Task: estimate the HSE06 + one-dimensional multiphonon theory result for a pair made of an O vacancy and a Hf-for-Ga substitution (VO–HfGa) in monoclinic Ga2O3 (on the 6-fold O-coordinated Ga site (mean Ga–O 2.00 Å) and the 4-fold Ga-coordinated O site (mean O–Ga 2.01 Å), magnetic moment 1 μB in the +2 charge state and 0 μB in the +1 state, metastable configuration for charges +2 and +1) (remark: one charge is never the lowest (negative U); the pair isn't bound at some charges; the host also self-traps holes; the repulsion is overstated; such values missed their lab check badly, and real capture can be far faster).
Answer: direct MPE hole capture cross section at 300 K (initial charge +1) 1e-23 cm², direct MPE hole capture cross section at 450 K (initial charge +1) 1.8e-22 cm², hole capture coefficient Cp at 300 K by direct multiphonon capture, initial charge state +1 6e-17 cm³/s and Ea(σp) near 300 K, q = +1 before capture 0.19 eV

Task: estimate the HISS + one-dimensional multiphonon theory with HSE06 coupling result for Ga on Zn's site next to a vacancy of In in InGaZnO4 (P2/m) (with its cations ordered, on the In site with 6 O neighbours at a mean 2.19 Å, net spin 2 μB at charge +2 and 1 μB at charge +1) (remark: the same atoms are lower as another defect; other routes probably dominate; such values missed their lab check badly, and real capture can be far faster).
Answer: electron capture cross section by direct multiphonon emission at 300 K for the defect in charge state +2 5.5e-19 cm²